r²SCAN+rVV10 gives In-doped layered hexagonal AlN (33.3% of cation sites, layers held flat) (film constrained in plane to the (0001) net of the wurtzite phase, equibiaxial strain 0%, alloy modeled by one Al32In16N48 SQS) an effective coordination number of Al of 3.4, a mean bond length of Al of 1.826 Å, an effective coordination number of In of 3.5, a mean bond length of In of 2.050 Å, an effective coordination number of N of 3.1 and a mean bond length of N of 1.866 Å. r²SCAN+rVV10 predicts that zirconium-doped zinc blende Al0.75Sc0.25N, 18.8% of cation sites, with vacancy compensation on 6.25% of cation sites (stress-free, Al24Sc12Zr9N48 SQS supercell, one configuration) has an effective coordination number of Al of 4.0, a mean bond length of Al of 1.908 Å, an effective coordination number of Sc of 4.1, a mean bond length of Sc of 2.110 Å, an effective coordination number of Zr of 4.0 and a mean bond length of Zr of 2.068 Å.